When Ge at the Σ5 (001) twist grain boundary in bcc Mo (one segregated atom for every 0.99 nm² of boundary) is calculated with r2SCAN (remark: not checked against measurements), the free-surface segregation energy from a substitutional site in bulk Mo (negative if bound) (solute left where the cleavage finds it) is -1.91 eV.